DFT results

According to HSE, a Ga vacancy near the interface of SiO2 on GaN(1-100) (4.3 Å into the GaN from interface 2, at a site bonded to 4 N) (remark: one site in one model; this method missed its lab check) has a vertical level above valence band of GaN (charge -2 to -3) of 3.12 eV, a relaxation energy after the vertical transition (charge -2 to -3) of 0.71 eV, a vertical level above valence band of GaN (charge -3 to -2) of 1.80 eV, a relaxation energy after the vertical transition (charge -3 to -2) of 0.61 eV and a mass-weighted displacement ΔQ between the charge states (-2/-3) of 1.8 amu^½ Å.
At the HSE level, a Ga vacancy near the interface of pseudomorphic Al0.25Ga0.75N on GaN(0001) (3.5 Å into the Al0.25Ga0.75N from interface 2, the N face, (000-1), of GaN against Al0.25Ga0.75N, at a site bonded to 4 N) (remark: one site in one model; a metastable level; a broken-symmetry spin state; this method missed its lab check) shows a vertical level above valence band of GaN (charge +1 to 0) of 0.99 eV, a relaxation energy after the vertical transition (charge +1 to 0) of 0.37 eV, a vertical level above valence band of GaN (charge 0 to +1) of 0.27 eV, a relaxation energy after the vertical transition (charge 0 to +1) of 0.36 eV and a mass-weighted displacement ΔQ between the charge states (+1/0) of 1.4 amu^½ Å.
According to HSE, an Al vacancy near the interface of pseudomorphic Al₀.₅Ga₀.₅N on GaN(0001) (in Al₀.₅Ga₀.₅N, 1.0 Å from interface 2 (GaN (000-1), N face, against Al₀.₅Ga₀.₅N), 4 N neighbours) (remark: one site in one model; a metastable level; the defect moves or rebonds away from this site; not converged with the cell's size; this method missed its lab check; includes rebonding) has a vertical level above valence band of GaN (charge +3 to +2) of 2.09 eV, a relaxation energy after the vertical transition (charge +3 to +2) of 1.11 eV, a vertical level above valence band of GaN (charge +2 to +3) of -0.16 eV, a relaxation energy after the vertical transition (charge +2 to +3) of 1.14 eV and a mass-weighted displacement ΔQ between the charge states (+3/+2) of 4.3 amu^½ Å.
At the HSE level, V_Ga near the Al₂SiO₅/GaN(0001) interface (3.5 Å into GaN from interface 1, Ga-polarity (0001) face of GaN touching Al₂SiO₅, 4 bonds to N) (remark: one site in one model; a metastable level; the defect moves or rebonds away from this site; includes a wider rearrangement of the stack; not converged with the cell's size; this method missed its lab check; includes rebonding) shows a vertical level above valence band of GaN (charge +2 to +1) of 3.76 eV, a relaxation energy after the vertical transition (charge +2 to +1) of 1.46 eV, a vertical level above valence band of GaN (charge +1 to +2) of 0.46 eV, a relaxation energy after the vertical transition (charge +1 to +2) of 1.84 eV and a mass-weighted displacement ΔQ between the charge states (+2/+1) of 12.6 amu^½ Å.